{"compound": "Co₂Nb₅", "space_group": "I4/mmm, tetragonal", "method": "DFT (PBEsol)", "bulk modulus [GPa]": 196}
{"compound": "H₅NCl₂", "space_group": "Imm2, orthorhombic", "method": "DFT-LDA", "bulk modulus [GPa]": 27}
{"compound": "Ni₂CaGeSi", "space_group": "P4/nmm, tetragonal", "method": "HSE06 hybrid DFT", "bulk modulus [GPa]": 112}
{"compound": "In₃LaMg₄", "space_group": "P4/mmm, tetragonal", "method": "r2SCAN meta-GGA", "bulk modulus [GPa]": 47}
{"compound": "Al₂Te₃ (dialuminum tritelluride)", "space_group": "Imm2, orthorhombic", "system": "fixed Ga₂Te₃ cell", "method": "r2SCAN meta-GGA", "bulk modulus [GPa]": 28}
{"compound": "Hf3RhFe2Al3", "space_group": "P-62m", "method": "MACE-MPA-0 (machine-learned potential)", "bulk modulus [GPa]": 130}
{"compound": "ZrSi₅N₈", "space_group": "F-43m, cubic", "method": "SevenNet-0+D3(BJ) (machine-learned potential)", "bulk modulus [GPa]": 308}
{"compound": "Cr₂VScO₆", "space_group": "R3, rhombohedral", "method": "MACE-MPA-0 (machine-learned potential)", "remark": "not the ground state", "bulk modulus [GPa]": 192}